Calculated properties

The reaction SiH3(NiPr2) → C6H16NSi* + H* (by C-H scission; SiH3(NiPr2) = (diisopropylamino)silane) at a full inhibitor layer of aniline (bound by aniline → C6H6N* + ½ H2; 5.4 per nm²), less one molecule per cell, on bare Cu(111) (1.48 nm² cell) was studied in rev-vdW-DF2//r²SCAN+rVV10 (remark: not checked against measurements), where its TS energy relative to separated reactants equals 2.48 eV, its ΔE‡ (from the adsorbed state) equals 2.86 eV, its ΔE_TS, inhibited minus uninhibited surface, each at its best site equals 2.14 eV and its energy change of reaction from isolated reactants to adsorbed products equals 2.19 eV.